First-principles data

Formula, Space group, System, Functional, Remark, Isotropic ¹¹⁹Sn hyperfine coupling constant A_iso [MHz], Anisotropic part (A∥ − a)/2 of the ¹¹⁹Sn hyperfine interaction [MHz]
rutile tin dioxide, "P4_2/mnm, #136", "defect pair of an O monovacancy and a Ga dopant on a Sn site, charge +2, spin 1/2, about Cs symmetry, nucleus: Sn with 6 O at 2.02 to 2.21 Å, 2.21 Å from the atom with the most spin", DD-PBE0 on HSE06 geometries, the isotropic part lacks core polarization, 98.9, 4.65